Crystal; Space group; Case; Method; Mean surface excess energy per unit area [J/m²]; Work of cleavage [meV/Å²]; Mean tensile surface stress averaged over in-plane directions [N/m]
MnW2Se2S4 (100) surface; Pc, #7; top layer S, then W, S and Se; r2SCAN+rVV10; 0.19; 23.9; 0.0